Relaxed structures from a DFT study of Ru substituting for Co at the coincidence interface of Si-terminated CoSi2(111) with Ta-terminated WC-type TaN(0001)

They can include metastable forms and reference structures, such as a clean host or a free molecule. Learned potentials proposed many of the starting structures, and made any amorphous part.

A periodic cell (Co34N36RuSi70Ta48), relaxed in r2SCAN with the first 45 atoms held:
189
Lattice="9.3964 3.255 0 -7.5171 6.51 0 -0.1639 0.9145 26.5371" pbc="T T T"
Si 1.687 0.742 0.128
Si -0.131 4.011 0.103
Si 3.576 4.045 0.129
Si 7.318 3.988 0.099
Si -3.946 4.058 0.101
Si -2.024 7.272 0.135
Si 1.707 7.274 0.096
N 1.868 2.199 21.622
N -0.972 2.737 21.575
N 6.531 3.838 21.599
N 3.727 4.382 21.619
N 0.939 4.903 21.608
N -1.88 5.462 21.583
N -4.708 6.033 21.604
N 5.61 6.568 21.572
N -2.832 8.194 21.626
N 2.803 7.103 21.67
N -0.011 7.632 21.677
N 1.852 9.805 21.669
Ta 0.573 3.221 23.025
Ta 5.259 4.99 23.018
Ta -3.072 6.56 23.031
Ta -2.212 3.837 23.082
Ta 8.086 4.396 23.073
Ta 2.438 5.461 23.113
Ta -0.325 5.97 23.085
Ta -5.94 7.055 23.11
Ta 4.397 7.661 23.074
Ta -1.253 8.77 23.114
Ta 3.425 2.756 23.169
Ta 1.547 8.18 23.328
Si 5.187 3.729 25.204
Si 1.699 3.808 25.207
Si 3.328 7.011 25.234
Si -0.369 7.232 25.238
Si -4.138 7.261 25.209
Si 1.672 10.322 25.232
Si -2.219 3.852 25.54
Co -0.35 2.758 25.626
Co -2.204 6.015 25.647
Co 5.301 6.028 25.629
Co -5.937 5.936 25.697
Co 1.456 6.027 25.702
Co -0.284 9.345 25.703
Co 3.421 2.764 26.134
Si -0.184 1.847 1.569
Si -5.818 5.103 1.578
Si -2.048 5.115 1.576
Si 1.691 5.114 1.582
Si 5.451 5.123 1.569
Si -0.172 8.376 1.583
Si 3.577 1.859 1.787
Co -3.932 4.031 2.337
Co -0.183 4.018 2.342
Co 7.33 4.04 2.339
Co 1.697 7.283 2.342
Co 1.664 0.75 2.372
Co 3.576 4.066 2.374
Co -2.024 7.269 2.379
Si -2.063 2.949 3.145
Si 1.687 2.944 3.144
Si 5.463 2.956 3.144
Si -3.937 6.192 3.145
Si -0.16 6.18 3.146
Si 3.58 6.227 3.134
Si 1.668 9.445 3.145
Si -3.945 4.04 4.65
Si 1.682 0.777 4.671
Si -0.194 4.038 4.657
Si 3.565 4.037 4.672
Si 7.321 4.054 4.656
Si -2.071 7.301 4.678
Si 1.677 7.293 4.656
Co 1.685 2.944 5.428
Co -2.073 2.971 5.446
Co 5.45 2.965 5.43
Co -3.942 6.212 5.429
Co -0.205 6.209 5.438
Co 3.566 6.208 5.411
Co 1.67 9.468 5.427
Si 3.564 8.381 6.132
Si -0.202 1.875 6.194
Si 3.571 1.876 6.196
Si -2.075 5.129 6.236
Si 1.683 5.121 6.16
Si 5.446 5.134 6.202
Si -0.201 8.384 6.203
Si 1.675 2.95 7.717
Si -2.103 2.988 7.735
Si 5.442 2.996 7.71
Si -3.918 6.242 7.706
Si -0.232 6.214 7.725
Si 3.56 6.178 7.692
Si 1.665 9.489 7.704
Co 1.653 5.105 8.446
Co 3.611 8.364 8.403
Co -0.245 1.902 8.518
Co 3.601 1.905 8.509
Co 5.426 5.144 8.528
Co -0.231 8.399 8.521
Co -2.089 5.143 8.593
Si 1.702 7.286 9.041
Si -5.832 7.301 9.081
Si -3.936 4.038 9.324
Si -0.208 4.072 9.335
Si 3.523 4.072 9.294
Si 7.289 4.059 9.288
Si -2.101 7.3 9.335
Si 3.665 8.38 10.644
Si 1.607 5.262 10.683
Si -0.244 1.922 10.755
Si 3.527 1.871 10.761
Si 5.42 5.177 10.78
Si -0.373 8.449 10.761
Si -2.096 5.151 10.874
Co 1.653 7.561 11.223
Co -5.894 7.274 11.287
Co 7.207 3.997 11.72
Co -0.191 4.185 11.815
Co -3.911 3.972 11.865
Ru 3.442 4.232 11.871
Co -2.177 7.237 11.935
Si -0.001 6.503 12.118
Si -1.989 2.832 12.219
Si 5.306 2.955 12.185
Si 1.726 9.598 12.245
Si 1.627 2.735 12.257
Si -4.25 6.205 12.274
Si 3.35 6.563 12.254
Ta 5.343 4.936 14.18
Ta 3.441 2.76 14.321
Ta 8.117 4.363 14.338
Ta -5.971 7.12 14.262
Ta 1.579 8.088 14.313
Ta 0.542 3.31 14.429
Ta -2.213 3.894 14.425
Ta 2.476 5.422 14.391
Ta -0.372 5.964 14.446
Ta -3.098 6.572 14.449
Ta 4.41 7.664 14.386
Ta -1.2 8.68 14.362
N 1.866 2.213 15.805
N 6.56 3.836 15.785
N 3.755 4.372 15.774
N -4.714 6.024 15.828
N 5.611 6.55 15.817
N 2.815 7.074 15.824
N -2.807 8.191 15.849
N 1.867 9.787 15.783
N -0.98 2.741 15.856
N 0.925 4.908 15.892
N -1.907 5.475 15.921
N 0.009 7.62 15.856
Ta 5.308 4.919 17.233
Ta 3.435 2.752 17.258
Ta 0.611 3.285 17.289
Ta -2.215 3.83 17.291
Ta 8.128 4.371 17.26
Ta 2.496 5.461 17.28
Ta -0.322 6.006 17.312
Ta -3.153 6.559 17.3
Ta -5.97 7.091 17.254
Ta 4.363 7.634 17.273
Ta 1.557 8.175 17.275
Ta -1.261 8.723 17.274
N 1.869 2.203 18.721
N -0.961 2.74 18.725
N 6.558 3.837 18.71
N 3.744 4.377 18.714
N 0.931 4.92 18.736
N -1.893 5.465 18.738
N -4.723 6.011 18.724
N 5.613 6.547 18.713
N 2.799 7.095 18.738
N -0.007 7.641 18.744
N -2.833 8.189 18.73
N 1.863 9.798 18.727
Ta 3.428 2.754 20.186
Ta 0.613 3.289 20.167
Ta -2.212 3.836 20.164
Ta 8.12 4.37 20.173
Ta 5.302 4.921 20.152
Ta 2.492 5.468 20.19
Ta -0.32 6.009 20.192
Ta -3.149 6.557 20.172
Ta -5.973 7.092 20.184
Ta 4.361 7.644 20.177
Ta 1.549 8.179 20.231
Ta -1.268 8.72 20.189

A periodic cell (Co34N36RuSi70Ta48), relaxed in r2SCAN with the first 45 atoms held:
189
Lattice="9.3964 3.255 0 -7.5171 6.51 0 -0.1639 0.9145 26.5371" pbc="T T T"
Si 1.687 0.742 0.128
Si -0.131 4.011 0.103
Si 3.576 4.045 0.129
Si 7.318 3.988 0.099
Si -3.946 4.058 0.101
Si -2.024 7.272 0.135
Si 1.707 7.274 0.096
N 1.868 2.199 21.622
N -0.972 2.737 21.575
N 6.531 3.838 21.599
N 3.727 4.382 21.619
N 0.939 4.903 21.608
N -1.88 5.462 21.583
N -4.708 6.033 21.604
N 5.61 6.568 21.572
N -2.832 8.194 21.626
N 2.803 7.103 21.67
N -0.011 7.632 21.677
N 1.852 9.805 21.669
Ta 0.573 3.221 23.025
Ta 5.259 4.99 23.018
Ta -3.072 6.56 23.031
Ta -2.212 3.837 23.082
Ta 8.086 4.396 23.073
Ta 2.438 5.461 23.113
Ta -0.325 5.97 23.085
Ta -5.94 7.055 23.11
Ta 4.397 7.661 23.074
Ta -1.253 8.77 23.114
Ta 3.425 2.756 23.169
Ta 1.547 8.18 23.328
Si 5.187 3.729 25.204
Si 1.699 3.808 25.207
Si 3.328 7.011 25.234
Si -0.369 7.232 25.238
Si -4.138 7.261 25.209
Si 1.672 10.322 25.232
Si -2.219 3.852 25.54
Co -0.35 2.758 25.626
Co -2.204 6.015 25.647
Co 5.301 6.028 25.629
Co -5.937 5.936 25.697
Co 1.456 6.027 25.702
Co -0.284 9.345 25.703
Co 3.421 2.764 26.134
Si -0.211 1.905 1.572
Si -5.843 5.162 1.583
Si -2.077 5.174 1.581
Si 1.667 5.177 1.583
Si 5.425 5.187 1.574
Si -0.201 8.434 1.588
Si 3.539 1.947 1.789
Co -3.962 4.107 2.347
Co -0.213 4.09 2.341
Co 7.298 4.108 2.342
Co 1.668 7.357 2.346
Co 1.634 0.823 2.378
Co 3.546 4.152 2.385
Co -2.065 7.342 2.378
Si -2.097 3.031 3.141
Si 1.653 3.033 3.148
Si 5.426 3.041 3.148
Si -0.195 6.265 3.135
Si -3.975 6.282 3.158
Si 3.545 6.319 3.16
Si 1.633 9.53 3.15
Si 1.615 0.941 4.684
Si -4.018 4.205 4.668
Si -0.26 4.188 4.659
Si 3.493 4.213 4.688
Si 7.255 4.203 4.663
Si -2.143 7.456 4.683
Si 1.615 7.451 4.663
Co -2.144 3.132 5.438
Co 1.614 3.118 5.431
Co 5.369 3.131 5.434
Co -0.267 6.366 5.418
Co 3.491 6.397 5.448
Co 1.608 9.634 5.438
Co -4.021 6.39 5.452
Si -0.273 2.053 6.2
Si 3.485 2.063 6.224
Si -5.905 5.32 6.203
Si -2.152 5.31 6.216
Si 1.61 5.303 6.189
Si 5.37 5.315 6.195
Si -0.273 8.553 6.173
Si -2.201 3.244 7.735
Si 1.559 3.195 7.717
Si 5.305 3.234 7.72
Si -0.312 6.443 7.705
Si -4.049 6.505 7.742
Si 3.452 6.486 7.734
Si 1.554 9.739 7.729
Co -0.341 2.165 8.515
Co -5.924 5.442 8.514
Co -2.193 5.422 8.546
Co 1.564 5.356 8.492
Co 5.322 5.409 8.5
Co -0.363 8.624 8.464
Co 3.44 2.178 8.552
Si 1.566 7.572 9.101
Si 7.184 4.291 9.235
Si 1.542 1.115 9.299
Si -4.063 4.331 9.3
Si -0.337 4.349 9.331
Si 3.453 4.362 9.316
Si -2.236 7.582 9.334
Si -0.43 2.264 10.735
Si -5.939 5.496 10.749
Si 1.533 5.522 10.72
Si 5.322 5.474 10.748
Si -0.399 8.682 10.703
Si 3.412 2.28 10.799
Si -2.228 5.498 10.809
Co 1.562 7.67 11.308
Co 7.166 4.25 11.573
Co -4.031 4.358 11.691
Co -0.454 4.491 11.838
Co 3.522 4.521 11.773
Co -2.368 7.63 11.825
Ru 1.455 1.447 11.921
Si 5.281 3.276 12.14
Si -2.212 3.064 12.151
Si 3.341 6.709 12.23
Si -0.268 6.802 12.206
Si 1.523 9.643 12.237
Si 1.615 3.724 12.26
Si -4.283 6.488 12.263
Ta 3.445 2.667 14.169
Ta 5.366 4.899 14.239
Ta 8.132 4.347 14.305
Ta 2.544 5.353 14.336
Ta 1.567 8.025 14.298
Ta -1.225 8.624 14.3
Ta 0.556 3.199 14.42
Ta -2.176 3.852 14.446
Ta -3.073 6.491 14.434
Ta -5.979 6.995 14.391
Ta 4.429 7.617 14.385
Ta -0.306 5.875 14.478
N 3.776 4.316 15.747
N 1.89 2.144 15.79
N 6.565 3.799 15.772
N 5.632 6.511 15.842
N 2.833 7.024 15.807
N 0.009 7.577 15.831
N -2.796 8.142 15.794
N 1.854 9.741 15.804
N -0.962 2.701 15.873
N 0.96 4.845 15.865
N -1.867 5.435 15.925
N -4.685 5.973 15.855
Ta 3.449 2.713 17.227
Ta 5.319 4.88 17.233
Ta 0.631 3.246 17.283
Ta -2.2 3.798 17.3
Ta 8.134 4.333 17.259
Ta 2.51 5.42 17.263
Ta -0.304 5.974 17.31
Ta -3.135 6.524 17.294
Ta -5.957 7.051 17.273
Ta 4.377 7.596 17.277
Ta 1.563 8.137 17.269
Ta -1.253 8.69 17.251
N 1.883 2.179 18.716
N -0.949 2.715 18.723
N 6.565 3.809 18.707
N 3.751 4.347 18.704
N 0.944 4.894 18.73
N -1.882 5.444 18.738
N -4.71 5.986 18.727
N 5.622 6.522 18.715
N 2.806 7.067 18.731
N -0.001 7.618 18.738
N -2.825 8.166 18.716
N 1.866 9.771 18.73
Ta 3.434 2.741 20.178
Ta 0.619 3.276 20.166
Ta -2.207 3.823 20.166
Ta 8.124 4.356 20.173
Ta 5.305 4.907 20.15
Ta 2.496 5.454 20.185
Ta -0.314 5.996 20.19
Ta -3.143 6.546 20.17
Ta -5.968 7.08 20.186
Ta 4.365 7.63 20.177
Ta 1.553 8.165 20.23
Ta -1.264 8.707 20.184

A slab (Co34N36RuSi70Ta48), relaxed in r2SCAN with the first 45 atoms held:
189
Lattice="9.3964 3.255 0 -7.5171 6.51 0 0 0 37.41" pbc="T T F"
N -0.974 2.744 13.722
N -3.788 3.32 13.722
N 6.529 3.841 13.749
N 0.934 4.908 13.749
N -1.882 5.469 13.722
N -4.71 6.039 13.749
N -0.03 0.044 13.817
N 4.682 1.687 13.768
N 1.865 2.205 13.768
N 3.722 4.386 13.768
N 2.799 7.108 13.817
N -0.016 7.635 13.817
Ta -1.312 1.146 15.223
Ta 0.571 3.227 15.17
Ta -2.215 3.844 15.227
Ta -5.002 4.412 15.223
Ta 5.255 4.995 15.17
Ta -0.329 5.974 15.223
Ta -3.073 6.565 15.17
Ta 1.574 0.55 15.258
Ta 6.261 2.263 15.258
Ta 3.423 2.759 15.314
Ta 2.434 5.465 15.258
Ta 1.544 8.184 15.473
Si -0.207 0.553 17.38
Si 5.188 3.728 17.352
Si 1.702 3.803 17.352
Si 3.328 7.006 17.38
Si -0.368 7.228 17.38
Si -4.138 7.257 17.352
Si -2.215 3.844 17.686
Co -0.345 2.753 17.779
Co 7.234 2.831 17.846
Co -5.937 5.933 17.846
Co -2.204 6.009 17.779
Co 1.456 6.023 17.846
Co 5.302 6.026 17.779
Co 3.423 2.759 18.279
Si 1.526 1.652 18.813
Si -0.294 4.922 18.784
Si 7.155 4.897 18.784
Si -4.108 4.968 18.784
Si 3.413 4.956 18.813
Si -2.187 8.18 18.813
Si 1.544 8.184 18.778
Ru 4.678 1.679 4.643
Ta 1.571 0.599 6.495
Ta -1.25 1.14 6.505
Ta 6.247 2.219 6.489
Ta 3.419 2.763 6.487
Ta 0.584 3.318 6.502
Ta -2.219 3.819 6.5
Ta 5.296 4.899 6.491
Ta 2.464 5.491 6.506
Ta -0.357 6.036 6.494
Ta -3.156 6.553 6.484
Ta 4.357 7.617 6.505
Ta 1.569 8.192 6.511
N -0.009 0.05 7.969
N 4.676 1.676 7.974
N 1.843 2.218 7.985
N -0.962 2.758 7.98
N -3.784 3.289 7.962
N 6.565 3.855 7.985
N 3.731 4.402 7.985
N 0.908 4.939 7.965
N -1.895 5.459 7.981
N -4.732 6.004 7.985
N 2.795 7.101 7.988
N -0.005 7.639 7.989
Ta 1.545 0.59 9.411
Ta -1.273 1.129 9.41
Ta 6.246 2.217 9.413
Ta 3.421 2.761 9.41
Ta 0.604 3.303 9.406
Ta -2.216 3.843 9.402
Ta -5.035 4.386 9.411
Ta 5.301 4.927 9.404
Ta 2.482 5.474 9.414
Ta -0.335 6.017 9.408
Ta -3.154 6.555 9.405
Ta 1.545 8.186 9.425
N -0.021 0.042 10.883
N 4.678 1.679 10.864
N 1.859 2.214 10.867
N -0.964 2.755 10.858
N -3.784 3.303 10.86
N 6.555 3.842 10.864
N 3.731 4.387 10.867
N 0.918 4.932 10.865
N -1.897 5.471 10.858
N -4.722 6.016 10.864
N 2.793 7.103 10.88
N -0.016 7.644 10.881
Ta 1.541 0.589 12.331
Ta -1.28 1.123 12.321
Ta 6.244 2.214 12.329
Ta 3.423 2.759 12.329
Ta 0.607 3.298 12.304
Ta -2.215 3.844 12.299
Ta -5.038 4.395 12.321
Ta 5.297 4.929 12.304
Ta 2.484 5.475 12.331
Ta -0.325 6.014 12.321
Ta -3.152 6.562 12.303
Ta 1.544 8.185 12.376
Si -0.342 2.747 20.259
Si 7.187 2.762 20.268
Si -5.973 6.005 20.269
Si -2.204 6.013 20.259
Si 1.536 6.016 20.269
Si 5.295 6.021 20.26
Si 3.421 2.757 20.473
Co -4.085 4.93 21.031
Co -0.338 4.917 21.033
Co 7.173 4.933 21.032
Co 1.542 8.183 21.036
Co 1.506 1.651 21.071
Co 3.42 4.966 21.07
Co -2.181 8.162 21.066
Si -0.366 0.576 21.847
Si -2.215 3.841 21.836
Si 1.534 3.843 21.847
Si 5.306 3.847 21.841
Si -4.095 7.089 21.842
Si -0.313 7.078 21.84
Si 3.426 7.126 21.839
Si 1.536 1.664 23.381
Si -4.093 4.929 23.352
Si -0.331 4.924 23.357
Si 3.424 4.932 23.377
Si 7.175 4.931 23.357
Si -2.212 8.178 23.373
Si 1.542 8.18 23.358
Co -0.353 0.582 24.14
Co -2.214 3.847 24.133
Co 1.548 3.835 24.141
Co 5.299 3.838 24.131
Co -4.094 7.094 24.13
Co -0.332 7.091 24.129
Co 3.425 7.104 24.125
Si -0.34 2.755 24.884
Si 3.423 2.751 24.905
Si 7.174 2.751 24.901
Si -5.981 6.014 24.889
Si -2.214 6.009 24.896
Si 1.547 6.008 24.887
Si 5.302 6.013 24.882
Si -0.353 0.573 26.445
Si 1.56 3.829 26.445
Si 5.308 3.843 26.42
Si -2.216 3.854 26.442
Si -4.105 7.095 26.419
Si -0.331 7.081 26.42
Si 3.424 7.096 26.429
Co 3.45 2.744 27.221
Co 7.162 2.729 27.215
Co -0.336 2.752 27.183
Co -5.976 6.011 27.19
Co -2.223 6.031 27.211
Co 1.545 6.007 27.188
Co 5.302 6.006 27.186
Si 1.54 1.675 27.963
Si -4.1 4.914 27.959
Si -0.338 4.913 27.956
Si 3.419 4.928 27.964
Si 7.189 4.92 27.955
Si -2.215 8.173 27.979
Si 1.553 8.176 27.963
Si -0.334 2.75 29.488
Si 3.466 2.744 29.5
Si 7.149 2.716 29.497
Si -5.988 6.002 29.483
Si 1.554 5.998 29.483
Si 5.303 6.018 29.481
Si -2.23 6.057 29.499
Co -0.399 4.938 30.247
Co 7.196 4.856 30.248
Co 1.592 1.711 30.257
Co -4.069 4.933 30.253
Co 3.421 4.894 30.259
Co 1.517 8.191 30.258
Si -0.268 0.611 30.891
Si -2.224 3.763 30.883
Si 1.483 3.882 30.892
Si 5.305 3.959 30.911
Si -4.203 7.028 30.913
Si -0.235 7.026 30.907
Si 3.422 7.093 30.897

A slab (Co34N36RuSi70Ta48), relaxed in r2SCAN with the first 45 atoms held:
189
Lattice="9.3964 3.255 0 -7.5171 6.51 0 0 0 37.41" pbc="T T F"
N -0.974 2.744 13.722
N -3.788 3.32 13.722
N 6.529 3.841 13.749
N 0.934 4.908 13.749
N -1.882 5.469 13.722
N -4.71 6.039 13.749
N -0.03 0.044 13.817
N 4.682 1.687 13.768
N 1.865 2.205 13.768
N 3.722 4.386 13.768
N 2.799 7.108 13.817
N -0.016 7.635 13.817
Ta -1.312 1.146 15.223
Ta 0.571 3.227 15.17
Ta -2.215 3.844 15.227
Ta -5.002 4.412 15.223
Ta 5.255 4.995 15.17
Ta -0.329 5.974 15.223
Ta -3.073 6.565 15.17
Ta 1.574 0.55 15.258
Ta 6.261 2.263 15.258
Ta 3.423 2.759 15.314
Ta 2.434 5.465 15.258
Ta 1.544 8.184 15.473
Si -0.207 0.553 17.38
Si 5.188 3.728 17.352
Si 1.702 3.803 17.352
Si 3.328 7.006 17.38
Si -0.368 7.228 17.38
Si -4.138 7.257 17.352
Si -2.215 3.844 17.686
Co -0.345 2.753 17.779
Co 7.234 2.831 17.846
Co -5.937 5.933 17.846
Co -2.204 6.009 17.779
Co 1.456 6.023 17.846
Co 5.302 6.026 17.779
Co 3.423 2.759 18.279
Si 1.526 1.652 18.813
Si -0.294 4.922 18.784
Si 7.155 4.897 18.784
Si -4.108 4.968 18.784
Si 3.413 4.956 18.813
Si -2.187 8.18 18.813
Si 1.544 8.184 18.778
Ta 1.543 0.59 6.504
Ta -1.275 1.131 6.502
Ta 6.243 2.217 6.504
Ta 3.423 2.76 6.501
Ta 0.605 3.303 6.5
Ta -2.215 3.845 6.497
Ta -5.035 4.388 6.502
Ta 5.302 4.929 6.5
Ta 2.483 5.473 6.504
Ta -0.335 6.016 6.503
Ta -3.155 6.558 6.5
Ta 1.544 8.185 6.509
N -0.022 0.045 7.982
N 4.677 1.676 7.978
N 1.858 2.216 7.978
N -0.962 2.758 7.974
N -3.782 3.303 7.974
N 6.555 3.844 7.978
N 3.735 4.387 7.977
N 0.918 4.93 7.978
N -1.9 5.473 7.974
N -4.722 6.015 7.978
N 2.795 7.101 7.982
N -0.02 7.643 7.982
Ta 1.543 0.589 9.41
Ta -1.275 1.13 9.407
Ta 6.243 2.216 9.41
Ta 3.423 2.759 9.408
Ta 0.605 3.301 9.403
Ta -2.215 3.844 9.399
Ta -5.036 4.388 9.407
Ta 5.301 4.929 9.403
Ta 2.483 5.473 9.41
Ta -0.334 6.016 9.407
Ta -3.154 6.558 9.403
Ta 1.544 8.184 9.422
N -0.024 0.041 10.879
N 4.677 1.679 10.865
N 1.86 2.214 10.865
N -0.964 2.755 10.856
N -3.784 3.306 10.856
N 6.554 3.842 10.861
N 3.732 4.386 10.865
N 0.92 4.93 10.861
N -1.897 5.473 10.856
N -4.722 6.017 10.861
N 2.793 7.104 10.879
N -0.017 7.643 10.879
Ta 1.541 0.589 12.33
Ta -1.28 1.123 12.32
Ta 6.244 2.214 12.33
Ta 3.423 2.759 12.33
Ta 0.607 3.297 12.303
Ta -2.215 3.844 12.298
Ta -5.039 4.396 12.319
Ta 5.297 4.929 12.303
Ta 2.485 5.475 12.33
Ta -0.325 6.014 12.32
Ta -3.152 6.562 12.303
Ta 1.544 8.184 12.375
Si -0.34 2.75 20.258
Si 7.189 2.764 20.269
Si -5.973 6.006 20.268
Si -2.202 6.015 20.259
Si 1.538 6.018 20.268
Si 5.296 6.024 20.259
Si 3.424 2.759 20.471
Co -4.085 4.933 21.031
Co -0.336 4.92 21.032
Co 7.174 4.936 21.032
Co 1.543 8.184 21.037
Co 1.508 1.652 21.07
Co 3.423 4.969 21.07
Co -2.178 8.164 21.071
Si -0.365 0.577 21.844
Si -2.215 3.844 21.833
Si 1.537 3.845 21.844
Si 5.309 3.848 21.845
Si -4.092 7.092 21.844
Si -0.312 7.08 21.845
Si 3.428 7.128 21.841
Si 1.54 1.67 23.379
Si -4.089 4.932 23.354
Si -0.332 4.927 23.355
Si 3.425 4.933 23.378
Si 7.179 4.932 23.356
Si -2.208 8.181 23.38
Si 1.545 8.185 23.359
Co -0.345 0.587 24.134
Co -2.213 3.846 24.127
Co 1.546 3.842 24.134
Co 5.304 3.843 24.134
Co -4.092 7.098 24.132
Co -0.327 7.093 24.134
Co 3.428 7.107 24.129
Si -0.338 2.758 24.881
Si 3.426 2.756 24.9
Si 7.179 2.753 24.897
Si -5.976 6.017 24.884
Si -2.212 6.013 24.892
Si 1.551 6.012 24.885
Si 5.304 6.015 24.88
Si -0.343 0.581 26.438
Si 1.556 3.836 26.436
Si 5.307 3.836 26.439
Si -2.211 3.85 26.434
Si -4.089 7.099 26.437
Si -0.334 7.094 26.441
Si 3.429 7.098 26.432
Co 3.44 2.748 27.208
Co 7.172 2.743 27.206
Co -0.332 2.755 27.181
Co -5.972 6.014 27.183
Co -2.213 6.025 27.202
Co 1.549 6.008 27.183
Co 5.309 6.009 27.181
Si 1.546 1.669 27.971
Si -4.095 4.926 27.962
Si -0.329 4.923 27.966
Si 3.433 4.925 27.969
Si 7.185 4.923 27.965
Si 1.548 8.173 27.968
Si -2.212 8.178 28.053
Si -0.331 2.755 29.48
Si 3.39 2.781 29.484
Si 7.224 2.773 29.486
Si -5.97 6.015 29.48
Si -2.217 5.967 29.482
Si 1.546 6.008 29.48
Si 5.308 6.007 29.479
Co 1.54 1.683 30.264
Co -4.096 4.909 30.253
Co -0.34 4.912 30.258
Co 3.419 4.935 30.259
Co 7.202 4.923 30.256
Co 1.563 8.181 30.257
Ru -2.212 8.177 30.522
Si -0.31 0.583 30.914
Si -2.219 3.817 30.909
Si 1.536 3.857 30.917
Si 3.429 7.092 30.915
Si 5.309 3.983 31.001
Si -4.218 7.017 31.001
Si -0.202 7.019 31

A slab (Co34N36RuSi70Ta48), relaxed in r2SCAN with the first 45 atoms held:
189
Lattice="9.3964 3.255 0 -7.5171 6.51 0 0 0 37.41" pbc="T T F"
N -0.974 2.744 13.722
N -3.788 3.32 13.722
N 6.529 3.841 13.749
N 0.934 4.908 13.749
N -1.882 5.469 13.722
N -4.71 6.039 13.749
N -0.03 0.044 13.817
N 4.682 1.687 13.768
N 1.865 2.205 13.768
N 3.722 4.386 13.768
N 2.799 7.108 13.817
N -0.016 7.635 13.817
Ta -1.312 1.146 15.223
Ta 0.571 3.227 15.17
Ta -2.215 3.844 15.227
Ta -5.002 4.412 15.223
Ta 5.255 4.995 15.17
Ta -0.329 5.974 15.223
Ta -3.073 6.565 15.17
Ta 1.574 0.55 15.258
Ta 6.261 2.263 15.258
Ta 3.423 2.759 15.314
Ta 2.434 5.465 15.258
Ta 1.544 8.184 15.473
Si -0.207 0.553 17.38
Si 5.188 3.728 17.352
Si 1.702 3.803 17.352
Si 3.328 7.006 17.38
Si -0.368 7.228 17.38
Si -4.138 7.257 17.352
Si -2.215 3.844 17.686
Co -0.345 2.753 17.779
Co 7.234 2.831 17.846
Co -5.937 5.933 17.846
Co -2.204 6.009 17.779
Co 1.456 6.023 17.846
Co 5.302 6.026 17.779
Co 3.423 2.759 18.279
Si 1.526 1.652 18.813
Si -0.294 4.922 18.784
Si 7.155 4.897 18.784
Si -4.108 4.968 18.784
Si 3.413 4.956 18.813
Si -2.187 8.18 18.813
Si 1.544 8.184 18.778
Ta 1.543 0.589 6.506
Ta -1.275 1.131 6.505
Ta 6.243 2.217 6.506
Ta 3.423 2.76 6.504
Ta 0.605 3.302 6.502
Ta -2.215 3.845 6.5
Ta -5.035 4.388 6.505
Ta 5.302 4.929 6.502
Ta 2.483 5.473 6.506
Ta -0.335 6.016 6.505
Ta -3.155 6.558 6.502
Ta 1.544 8.185 6.511
N -0.022 0.045 7.985
N 4.677 1.676 7.98
N 1.858 2.216 7.98
N -0.962 2.758 7.977
N -3.782 3.303 7.977
N 6.555 3.844 7.98
N 3.735 4.387 7.98
N 0.918 4.93 7.98
N -1.9 5.473 7.977
N -4.721 6.015 7.98
N 2.795 7.101 7.985
N -0.02 7.643 7.985
Ta 1.543 0.589 9.412
Ta -1.275 1.13 9.409
Ta 6.243 2.216 9.412
Ta 3.423 2.759 9.409
Ta 0.605 3.301 9.405
Ta -2.215 3.844 9.401
Ta -5.036 4.388 9.409
Ta 5.301 4.929 9.405
Ta 2.483 5.473 9.412
Ta -0.334 6.016 9.409
Ta -3.154 6.558 9.405
Ta 1.544 8.184 9.424
N -0.024 0.041 10.88
N 4.678 1.679 10.866
N 1.86 2.213 10.866
N -0.964 2.755 10.858
N -3.784 3.306 10.857
N 6.554 3.842 10.863
N 3.732 4.386 10.866
N 0.92 4.93 10.862
N -1.896 5.473 10.858
N -4.722 6.017 10.863
N 2.793 7.104 10.88
N -0.017 7.643 10.88
Ta 1.541 0.589 12.331
Ta -1.28 1.123 12.32
Ta 6.244 2.214 12.331
Ta 3.423 2.759 12.331
Ta 0.607 3.297 12.304
Ta -2.215 3.844 12.299
Ta -5.039 4.396 12.32
Ta 5.297 4.929 12.304
Ta 2.485 5.475 12.331
Ta -0.325 6.014 12.321
Ta -3.152 6.562 12.304
Ta 1.544 8.184 12.376
Si -0.34 2.751 20.26
Si 7.192 2.764 20.27
Si -5.972 6.005 20.269
Si -2.201 6.013 20.258
Si 1.537 6.016 20.27
Si 5.298 6.021 20.258
Si 3.427 2.761 20.471
Co -4.084 4.927 21.029
Co -0.338 4.921 21.034
Co 7.176 4.936 21.032
Co 1.545 8.183 21.039
Co 1.51 1.655 21.065
Co 3.423 4.969 21.069
Co -2.174 8.165 21.067
Si -0.363 0.578 21.842
Si -2.214 3.843 21.844
Si 1.536 3.846 21.847
Si 5.31 3.851 21.841
Si -4.09 7.088 21.815
Si 3.429 7.126 21.844
Si -0.31 7.08 21.85
Si -4.085 4.924 23.349
Si 1.54 1.676 23.37
Si -0.327 4.924 23.356
Si 3.427 4.936 23.377
Si 7.187 4.934 23.357
Si -2.199 8.181 23.371
Si 1.54 8.18 23.362
Co -0.334 0.589 24.135
Co -2.206 3.85 24.15
Co 1.548 3.843 24.143
Co 5.308 3.843 24.13
Co -4.088 7.097 24.087
Co 3.427 7.105 24.138
Co -0.332 7.084 24.151
Si -0.335 2.761 24.905
Si 3.432 2.764 24.894
Si 7.186 2.752 24.893
Si -5.972 6.008 24.893
Si -2.212 6.011 24.915
Si 1.553 6.013 24.902
Si 5.307 6.013 24.89
Si -4.095 7.102 26.319
Si -0.313 0.586 26.419
Si 5.322 3.823 26.425
Si 1.575 3.859 26.428
Si -0.334 7.083 26.448
Si 3.42 7.091 26.436
Si -2.211 3.852 26.454
Co 3.452 2.73 27.211
Co -0.338 2.779 27.231
Co 7.239 2.764 27.196
Co -5.936 6.01 27.211
Co 1.543 6.009 27.217
Co 5.302 5.969 27.189
Co -2.273 6.052 27.265
Si 1.476 1.72 27.836
Si -4.102 4.801 27.967
Si -0.342 4.944 27.989
Si 3.43 4.919 27.986
Si 7.183 4.927 27.982
Si -2.101 8.25 27.969
Si 1.565 8.172 27.988
Ru -4.215 7.172 28.87
Si -0.253 2.723 29.549
Si 7.212 2.745 29.517
Si 3.512 2.877 29.545
Si -6.038 5.885 29.542
Si 1.572 6.02 29.522
Si 5.32 5.995 29.52
Si -2.088 5.95 29.555
Co -4.079 4.923 30.279
Co -0.281 4.877 30.299
Co 3.455 4.896 30.331
Co 7.23 4.942 30.276
Co -2.184 8.162 30.283
Co 1.576 8.191 30.333
Si -2.208 3.832 30.902
Si 5.401 3.849 30.931
Si -0.286 7.073 30.949
Si -0.424 0.552 30.951
Si 1.566 3.942 30.976
Si 3.46 7.033 30.96
Si -3.674 6.857 31.326
